DFT results

Task: estimate the r²SCAN result for orthorhombic ScOF (Fddd, orthorhombic).
Answer: mean electron mass 1.90 m_e

Q: What does r²SCAN+rVV10 give for orthorhombic NiLaBaSe3 (Cmcm, orthorhombic)?
A: The mean electron mass is 1.90 m_e.

Task: estimate the HSE06 result for trigonal RhHgCsCl6 (P312, trigonal).
Answer: calculated least direct gap 3.65 eV, calculated band gap with spin-orbit coupling 3.58 eV and calculated least direct gap with spin-orbit coupling 3.58 eV

Task: estimate the r²SCAN result for orthorhombic Zn2Dy (Imma, orthorhombic).
Answer: mean Bader charge (Dy) 1.50 e and mean Bader charge (Zn) -0.75 e